Relaxed structures from a DFT study of N on Te's site at the Te core of the 30° Shockley partial in CdTe (F-43m)

They can include metastable forms and reference structures, such as a clean host or a free molecule. Learned potentials proposed many of the starting structures, and made any amorphous part.

The defect in the dipole's cell (Cd288NTe287, charge -1), relaxed in r2SCAN:
576
Lattice="24.8616 -22.7179 1.0841 23.4425 22.7179 -1.3517 0 0 18.5481" pbc="T T T"
Cd 33.198 11.868 -0.658
Cd 17.09 11.741 -0.553
Te 17.127 14.609 -0.551
Te 19.808 7.016 -0.488
Te 27.888 7.075 -0.453
Cd 30.544 8.054 -0.525
Te 22.481 10.824 -0.487
Te 30.533 10.878 -0.546
Cd 25.157 11.788 -0.487
Te 25.184 14.63 -0.462
Cd 19.821 15.545 -0.472
Cd 27.867 15.604 -0.504
Cd 27.944 4.242 -0.356
Cd 22.478 7.973 -0.447
Te 19.888 18.4 -0.391
Te 27.93 18.437 -0.42
Cd 22.59 19.366 -0.372
Te 30.875 -0.519 -0.13
Cd 25.489 0.444 -0.131
Cd 33.482 0.512 -0.133
Cd 17.41 0.312 -0.037
Cd 31.089 -3.362 0.107
Cd 22.902 -3.341 0.1
Te 36.62 -4.221 0.203
Cd 36.6 -7.11 0.322
Te 20.236 -4.228 0.255
Te 17.707 -7.927 0.451
Cd 12.436 -7.078 0.65
Cd 39.331 -3.393 0.606
Te 9.756 -8.04 0.737
Te 12.557 -4.294 0.757
Cd 7.184 -3.3 0.847
Cd 15.381 -3.436 0.914
Te 39.592 -0.512 0.911
Te 47.59 -0.505 0.855
Cd 44.946 0.469 0.917
Te 7.253 -0.464 0.962
Cd 4.621 0.485 1.087
Te 4.883 3.321 1.325
Cd 7.613 4.233 1.338
Cd 39.955 4.382 1.323
Te 7.662 7.09 1.442
Te 39.932 7.181 1.407
Cd 37.232 0.755 1.568
Te 13.133 3.112 1.603
Te 37.254 3.509 1.638
Cd 10.385 7.949 1.559
Cd 34.559 8.171 1.629
Te 34.589 10.979 1.644
Cd 13.072 11.767 1.641
Te 15.764 7.005 1.731
Cd 15.777 4.13 1.786
Te 31.922 7.126 1.787
Cd 18.44 7.949 1.819
Te 18.446 10.813 1.772
Te 26.506 10.844 1.83
Cd 21.127 11.76 1.827
Cd 29.177 11.819 1.775
Te 21.161 14.613 1.846
Te 29.191 14.648 1.808
Te 21.232 3.219 1.937
Cd 31.938 4.305 1.868
Te 23.847 7.039 1.876
Cd 26.512 8.005 1.861
Cd 23.848 15.573 1.859
Te 23.912 18.416 1.941
Cd 26.608 19.39 1.905
Cd 13.648 0.238 1.992
Te 29.315 3.289 1.966
Cd 23.886 4.189 1.968
Te 26.869 -0.502 2.191
Te 34.87 -0.511 2.197
Cd 21.416 0.364 2.182
Cd 29.513 0.461 2.172
Te 18.807 -0.648 2.257
Cd 24.407 -18.449 2.44
Te 24.357 -4.268 2.385
Te 32.491 -4.278 2.441
Cd 27.021 -3.339 2.375
Te 21.716 -19.42 2.512
Te 24.474 -15.613 2.527
Cd 27.164 -14.665 2.5
Te 27.177 -11.822 2.524
Cd 29.865 -10.899 2.54
Te 21.757 -8.017 2.545
Te 29.851 -8.047 2.496
Cd 24.424 -7.102 2.487
Cd 18.432 -3.534 2.52
Cd 35.18 -3.383 2.485
Cd 19.173 -14.592 2.621
Te 35.251 -11.892 2.623
Cd 21.816 -10.832 2.568
Cd 32.538 -7.143 2.55
N 16.403 -4.306 2.638
Te 19.141 -11.779 2.666
Te 37.948 -8.07 2.655
Cd 16.399 -6.466 2.663
Cd 40.646 -7.17 2.849
Cd 13.833 -10.746 2.851
Te 13.877 -7.942 2.917
Te 40.702 -4.299 2.924
Cd 43.42 -3.375 3.014
Cd 8.428 -7.09 3.063
Cd 11.179 -3.342 3.054
Te 8.472 -4.275 3.155
Te 43.594 -0.523 3.225
Cd 40.984 0.512 3.237
Te 11.204 -0.518 3.314
Cd 8.61 0.504 3.266
Te 3.275 -0.484 3.396
Cd 0.629 0.472 3.45
Te 41.186 3.315 3.625
Te 8.966 3.32 3.661
Cd 38.595 8.139 3.736
Cd 11.751 4.113 3.864
Te 11.713 6.996 3.895
Te 35.91 7.216 3.935
Cd 35.856 4.423 3.969
Cd 14.402 7.924 4.046
Te 14.411 10.807 3.973
Cd 33.202 11.877 3.965
Te 17.207 3.24 4.144
Te 19.816 7.04 4.15
Cd 30.546 8.058 4.104
Te 22.483 10.833 4.149
Te 30.537 10.882 4.084
Cd 17.094 11.744 4.086
Cd 25.16 11.791 4.149
Te 17.128 14.611 4.087
Cd 27.864 15.603 4.132
Te 33.288 3.316 4.193
Cd 19.871 4.184 4.239
Te 27.89 7.077 4.179
Cd 22.489 7.985 4.188
Te 25.181 14.632 4.175
Cd 19.822 15.546 4.166
Te 19.888 18.401 4.248
Te 27.917 18.436 4.217
Te 25.295 3.28 4.295
Cd 27.944 4.244 4.273
Cd 22.59 19.365 4.267
Cd 15.359 -3.541 4.411
Te 14.938 -0.684 4.456
Te 22.851 -0.502 4.503
Te 30.874 -0.517 4.505
Cd 17.502 0.418 4.541
Cd 25.495 0.447 4.494
Cd 33.483 0.511 4.503
Cd 28.42 -18.455 4.732
Te 20.254 -4.265 4.697
Te 28.409 -4.272 4.702
Cd 31.086 -3.359 4.743
Cd 22.912 -3.339 4.659
Te 25.717 -19.411 4.754
Cd 20.43 -18.425 4.839
Te 28.494 -15.609 4.816
Cd 31.199 -14.69 4.849
Cd 23.153 -14.645 4.849
Cd 25.828 -10.877 4.842
Te 25.8 -8.04 4.805
Cd 28.476 -7.117 4.805
Te 36.62 -4.223 4.84
Te 20.468 -15.599 4.93
Te 23.149 -11.815 4.881
Te 31.216 -11.833 4.862
Cd 33.919 -10.94 4.941
Te 33.917 -8.065 4.877
Te 17.7 -7.946 4.872
Cd 20.38 -7.075 4.877
Cd 17.781 -10.753 4.956
Cd 36.599 -7.113 4.958
Te 15.13 -11.774 5.153
Cd 12.442 -7.059 5.212
Cd 39.331 -3.394 5.244
Te 12.597 -4.273 5.295
Te 9.764 -8.031 5.37
Cd 7.17 -3.308 5.481
Te 39.591 -0.512 5.548
Te 47.588 -0.505 5.495
Te 7.255 -0.471 5.584
Cd 44.944 0.467 5.555
Cd 4.624 0.49 5.723
Cd 12.553 0.179 5.798
Te 4.893 3.323 5.962
Cd 7.631 4.224 5.993
Cd 39.956 4.384 5.96
Te 39.93 7.183 6.041
Te 7.668 7.083 6.086
Cd 37.235 0.757 6.217
Te 13.068 3.082 6.171
Cd 10.397 7.925 6.231
Te 37.254 3.511 6.275
Cd 34.541 8.132 6.264
Te 34.542 10.937 6.28
Cd 13.068 11.771 6.278
Cd 15.753 4.041 6.44
Te 15.745 6.947 6.372
Te 31.903 7.109 6.422
Te 18.439 10.797 6.409
Cd 29.188 11.827 6.407
Te 29.197 14.654 6.442
Cd 31.93 4.289 6.504
Te 23.867 7.068 6.512
Cd 18.412 7.927 6.457
Cd 26.533 8.022 6.497
Te 26.515 10.858 6.465
Cd 21.12 11.752 6.465
Te 21.159 14.607 6.484
Cd 23.845 15.57 6.498
Cd 26.606 19.387 6.548
Te 21.274 3.284 6.578
Te 29.306 3.282 6.6
Cd 23.932 4.226 6.607
Te 23.911 18.415 6.581
Te 26.862 -0.502 6.825
Te 34.87 -0.511 6.834
Cd 21.497 0.447 6.809
Cd 29.508 0.454 6.808
Te 18.874 -0.508 6.874
Te 24.331 -4.259 6.991
Cd 27.003 -3.341 6.999
Te 21.714 -19.421 7.149
Cd 24.404 -18.448 7.077
Cd 27.16 -14.664 7.135
Te 29.849 -8.044 7.13
Cd 24.434 -7.09 7.116
Te 16.329 -4.271 7.106
Te 32.49 -4.276 7.075
Cd 18.976 -3.354 7.064
Cd 35.181 -3.383 7.122
Te 24.471 -15.612 7.162
Cd 19.168 -14.577 7.247
Te 27.175 -11.821 7.16
Cd 21.81 -10.851 7.202
Cd 29.863 -10.896 7.174
Te 21.767 -8.028 7.177
Cd 32.536 -7.141 7.181
Te 35.253 -11.908 7.269
Te 19.122 -11.761 7.27
Te 37.947 -8.068 7.293
Cd 16.459 -7.061 7.267
Cd 13.781 -10.827 7.482
Te 13.777 -8.031 7.531
Cd 40.646 -7.169 7.487
Te 40.702 -4.297 7.562
Cd 11.198 -3.265 7.581
Cd 8.432 -7.08 7.694
Cd 43.421 -3.374 7.654
Te 8.498 -4.268 7.77
Te 43.596 -0.522 7.865
Cd 8.679 0.391 7.887
Cd 40.985 0.512 7.873
Te 3.278 -0.485 8.032
Te 11.261 -0.533 8.138
Cd 0.632 0.474 8.087
Te 8.954 3.252 8.305
Te 41.186 3.315 8.262
Cd 38.592 8.125 8.375
Cd 11.739 3.974 8.504
Te 11.723 6.908 8.541
Cd 35.854 4.416 8.607
Te 35.905 7.208 8.574
Te 14.407 10.799 8.605
Cd 33.19 11.868 8.607
Cd 14.385 7.916 8.668
Cd 30.546 8.056 8.744
Te 30.527 10.879 8.724
Cd 17.091 11.741 8.72
Te 17.128 14.609 8.723
Te 17.211 3.214 8.791
Te 33.285 3.312 8.83
Te 19.819 7.048 8.783
Te 27.891 7.08 8.819
Cd 22.493 7.992 8.824
Te 22.487 10.84 8.785
Cd 25.165 11.797 8.784
Te 25.188 14.638 8.811
Cd 19.822 15.546 8.802
Cd 27.872 15.608 8.768
Te 27.939 18.441 8.85
Te 25.306 3.288 8.938
Cd 19.857 4.193 8.872
Cd 27.955 4.247 8.914
Te 19.891 18.401 8.886
Cd 22.593 19.368 8.909
Te 14.88 -0.566 8.963
Te 22.864 -0.49 9.145
Te 30.87 -0.52 9.141
Cd 25.51 0.456 9.136
Cd 33.479 0.507 9.14
Cd 17.469 0.349 9.205
Te 28.401 -4.271 9.33
Cd 22.999 -3.325 9.329
Te 25.715 -19.409 9.39
Cd 28.419 -18.455 9.364
Te 25.798 -8.036 9.438
Cd 28.477 -7.116 9.441
Te 20.343 -4.257 9.409
Cd 31.081 -3.363 9.376
Cd 20.428 -18.421 9.473
Te 28.488 -15.608 9.453
Cd 31.189 -14.683 9.479
Cd 23.152 -14.649 9.487
Te 23.147 -11.818 9.517
Te 31.212 -11.827 9.497
Cd 25.827 -10.875 9.476
Te 33.914 -8.053 9.512
Cd 20.422 -7.079 9.503
Te 36.619 -4.221 9.478
Cd 15.079 -3.284 9.523
Te 20.463 -15.594 9.557
Cd 33.913 -10.923 9.568
Cd 17.802 -10.84 9.622
Te 17.758 -8.028 9.611
Cd 36.599 -7.111 9.596
Te 15.125 -11.788 9.788
Cd 12.448 -7.093 9.867
Te 12.43 -4.299 9.944
Cd 39.33 -3.393 9.881
Te 9.757 -8.041 10.003
Cd 7.196 -3.298 10.105
Te 47.59 -0.502 10.133
Te 7.257 -0.463 10.231
Te 39.593 -0.512 10.185
Cd 44.947 0.476 10.193
Cd 4.623 0.485 10.36
Te 4.886 3.321 10.596
Cd 7.616 4.231 10.6
Cd 39.953 4.376 10.598
Te 7.664 7.089 10.71
Te 39.93 7.175 10.681
Cd 37.231 0.749 10.847
Cd 10.386 7.951 10.814
Te 13.136 3.144 10.889
Te 37.251 3.504 10.913
Cd 34.541 8.131 10.903
Te 34.54 10.937 10.919
Cd 13.074 11.768 10.913
Te 15.769 7.02 11.007
Te 18.451 10.825 11.047
Cd 29.184 11.83 11.048
Cd 15.787 4.147 11.057
Cd 31.935 4.29 11.143
Te 31.904 7.109 11.062
Cd 18.446 7.962 11.094
Cd 26.531 8.024 11.136
Te 26.513 10.86 11.104
Cd 21.134 11.768 11.103
Te 21.168 14.621 11.121
Te 29.2 14.658 11.081
Cd 23.855 15.579 11.134
Te 21.269 3.289 11.211
Te 29.311 3.285 11.242
Cd 23.93 4.229 11.244
Te 23.864 7.071 11.15
Te 23.928 18.422 11.217
Cd 26.63 19.39 11.185
Cd 13.651 0.262 11.289
Cd 29.515 0.458 11.447
Te 18.874 -0.498 11.537
Te 26.87 -0.5 11.467
Te 34.865 -0.513 11.472
Cd 21.507 0.455 11.453
Cd 27.037 -3.337 11.649
Cd 24.405 -18.446 11.716
Te 24.37 -4.262 11.66
Te 32.481 -4.278 11.714
Cd 18.995 -3.327 11.742
Te 21.711 -19.411 11.788
Te 24.468 -15.609 11.804
Cd 27.159 -14.662 11.775
Te 27.17 -11.818 11.799
Cd 21.818 -10.856 11.844
Cd 29.86 -10.896 11.813
Te 21.779 -8.032 11.82
Te 29.844 -8.044 11.769
Cd 24.447 -7.095 11.76
Cd 32.534 -7.143 11.822
Cd 35.173 -3.385 11.758
Cd 19.176 -14.611 11.896
Te 35.251 -11.89 11.891
Te 19.141 -11.797 11.938
Te 37.949 -8.069 11.929
Cd 16.425 -7.077 11.945
Te 16.35 -4.273 11.894
Cd 13.784 -10.848 12.124
Cd 40.647 -7.17 12.123
Te 13.761 -8.044 12.19
Te 40.703 -4.298 12.198
Cd 8.439 -7.084 12.332
Cd 43.421 -3.374 12.289
Cd 11.173 -3.299 12.303
Te 8.477 -4.267 12.422
Te 43.595 -0.522 12.499
Cd 8.604 0.513 12.535
Cd 40.985 0.513 12.511
Te 11.213 -0.491 12.599
Te 3.284 -0.483 12.675
Cd 0.637 0.472 12.726
Te 8.961 3.328 12.932
Te 41.186 3.317 12.902
Cd 38.593 8.121 13.015
Cd 11.734 4.159 13.124
Cd 35.855 4.415 13.245
Te 11.709 7.03 13.165
Te 35.905 7.206 13.211
Te 14.414 10.815 13.248
Cd 33.191 11.873 13.249
Cd 14.407 7.934 13.322
Te 17.218 3.264 13.42
Te 19.822 7.059 13.427
Cd 30.546 8.058 13.384
Te 22.489 10.845 13.425
Te 30.528 10.882 13.362
Cd 17.098 11.75 13.363
Cd 25.168 11.8 13.426
Te 17.131 14.616 13.362
Cd 19.826 15.549 13.441
Cd 27.876 15.611 13.41
Te 33.286 3.311 13.47
Cd 19.883 4.207 13.52
Te 27.89 7.08 13.457
Cd 22.497 7.997 13.467
Te 25.192 14.641 13.45
Te 19.893 18.403 13.521
Te 27.95 18.444 13.496
Cd 22.596 19.366 13.54
Te 25.303 3.288 13.575
Cd 27.953 4.248 13.553
Te 14.928 -0.541 13.804
Te 22.868 -0.493 13.784
Te 30.87 -0.52 13.783
Cd 25.511 0.457 13.775
Cd 33.479 0.506 13.78
Cd 17.542 0.451 13.872
Te 25.719 -19.41 14.026
Cd 28.423 -18.455 14.004
Te 28.401 -4.27 13.989
Cd 31.081 -3.362 14.021
Cd 23.007 -3.327 13.983
Cd 20.428 -18.418 14.119
Te 28.495 -15.609 14.088
Cd 31.2 -14.689 14.117
Cd 23.148 -14.644 14.129
Te 31.215 -11.832 14.132
Cd 25.824 -10.874 14.12
Te 33.916 -8.064 14.149
Te 25.797 -8.035 14.088
Cd 20.429 -7.088 14.147
Cd 28.476 -7.116 14.083
Te 20.354 -4.266 14.065
Te 36.618 -4.222 14.112
Te 20.461 -15.59 14.22
Te 23.143 -11.812 14.168
Cd 33.919 -10.94 14.211
Cd 36.598 -7.112 14.231
Cd 17.806 -10.85 14.274
Te 17.767 -8.04 14.259
Cd 15.082 -3.324 14.308
Te 15.126 -11.792 14.431
Cd 12.447 -7.093 14.542
Cd 39.329 -3.394 14.516
Te 9.755 -8.034 14.648
Te 12.423 -4.289 14.633
Cd 7.213 -3.304 14.778
Te 39.591 -0.512 14.821
Te 47.59 -0.504 14.768
Cd 44.946 0.469 14.828
Te 7.278 -0.465 14.868
Cd 4.64 0.485 15
Cd 12.509 0.277 15.097
Te 4.894 3.322 15.234
Cd 39.956 4.386 15.238
Cd 7.627 4.231 15.267
Te 39.931 7.185 15.324
Te 13.04 3.155 15.447
Te 7.667 7.089 15.358
Cd 37.232 0.758 15.472
Cd 10.392 7.938 15.509
Cd 34.541 8.131 15.54
Te 37.254 3.512 15.551
Te 15.745 6.954 15.649
Te 34.541 10.935 15.556
Cd 13.069 11.775 15.553
Cd 15.749 4.05 15.714
Te 31.903 7.108 15.699
Cd 18.414 7.929 15.739
Te 18.441 10.798 15.686
Te 26.518 10.86 15.743
Cd 21.121 11.753 15.743
Cd 29.191 11.833 15.689
Te 29.206 14.662 15.721
Cd 31.93 4.288 15.781
Te 23.865 7.067 15.789
Cd 26.532 8.024 15.775
Te 21.161 14.608 15.759
Cd 23.848 15.571 15.772
Cd 26.614 19.387 15.818
Te 21.269 3.279 15.855
Te 29.306 3.281 15.88
Cd 23.927 4.224 15.885
Te 23.917 18.415 15.853
Te 26.862 -0.503 16.109
Te 34.871 -0.51 16.109
Cd 21.494 0.441 16.091
Cd 29.507 0.453 16.087
Te 18.873 -0.52 16.179
Te 24.334 -4.256 16.336
Cd 27.007 -3.341 16.3
Te 21.716 -19.42 16.423
Cd 24.407 -18.448 16.351
Te 24.472 -15.612 16.438
Cd 27.163 -14.665 16.408
Te 27.176 -11.822 16.433
Cd 29.864 -10.897 16.447
Te 29.849 -8.045 16.405
Cd 24.435 -7.089 16.406
Te 32.491 -4.277 16.35
Cd 18.971 -3.371 16.397
Cd 35.181 -3.382 16.395
Te 35.252 -11.898 16.543
Cd 21.807 -10.842 16.492
Te 21.765 -8.019 16.479
Cd 32.537 -7.142 16.455
Cd 19.168 -14.571 16.55
Te 19.122 -11.755 16.619
Te 37.947 -8.064 16.566
Cd 16.462 -7.065 16.599
Te 16.337 -4.28 16.673
Cd 13.78 -10.83 16.761
Te 13.777 -8.035 16.842
Cd 40.646 -7.167 16.761
Te 40.702 -4.296 16.834
Cd 43.421 -3.374 16.924
Cd 8.441 -7.063 16.98
Cd 11.243 -3.225 17.023
Te 8.532 -4.25 17.083
Te 43.594 -0.522 17.136
Cd 40.983 0.512 17.147
Cd 8.693 0.397 17.182
Te 3.282 -0.486 17.303
Cd 0.636 0.472 17.359
Te 11.293 -0.472 17.457
Te 41.187 3.314 17.537
Te 8.943 3.263 17.583
Cd 38.596 8.145 17.656
Cd 11.72 4 17.798
Te 11.717 6.926 17.822
Cd 35.857 4.426 17.883
Te 35.911 7.219 17.85
Cd 14.385 7.919 17.946
Te 14.406 10.801 17.88
Te 17.179 3.17 18.063
Te 33.289 3.317 18.106
Te 25.295 3.277 18.216
Cd 19.829 4.153 18.152
Te 14.927 -0.876 18.366
Te 22.845 -0.504 18.428
Cd 28.422 -18.457 18.638
Te 28.411 -4.274 18.618
Te 25.719 -19.411 18.663
Te 28.491 -15.61 18.725
Te 25.802 -8.04 18.722
Cd 28.478 -7.119 18.72
Cd 20.431 -18.426 18.751
Te 20.47 -15.6 18.845
Cd 31.192 -14.683 18.755
Cd 23.155 -14.646 18.764
Te 23.152 -11.816 18.798
Te 31.214 -11.828 18.771
Cd 25.831 -10.877 18.753
Cd 33.914 -10.923 18.847
Te 33.915 -8.053 18.786
Cd 20.377 -7.038 18.777
Cd 17.78 -10.736 18.949
Te 15.13 -11.768 19.069
